We ran r²SCAN+rVV10 on structurally rearranged fluorine-bearing amorphous HfO₂ that has adsorbed 6.7 HF molecules per square nanometer (1.20 nm² cell) (remark: a rebuilt layer, which a real surface needn't reach; one patch of a glass that a learned potential made) and found that its broken backbonds per supercell is 11.
When the initially bare InP(110) surface at HCl coverage of 6.1 nm⁻² (1.47 nm² cell) is calculated with r²SCAN+rVV10 (remark: a rebuilt layer, which a real surface needn't reach), the broken backbonds per supercell is 3.